Calculated properties

Within r2SCAN on r2SCAN+rVV10 geometries, a surface Mo atom (bonded to 10 Mo, and to O of the adsorbate; 0.1 Å above the adsorbate-free surface's top heavy atom; one of 2 alike) beside intact adsorbed SiPh(OMe)3 on bare Mo(110) surface (adsorption density 0.65 nm⁻²) is found to have an atoms-in-molecules (AIM) charge on Mo in the ground state of 0.17 e and a Bader charge of Mo with the core hole (hole charge included) of -0.26 e.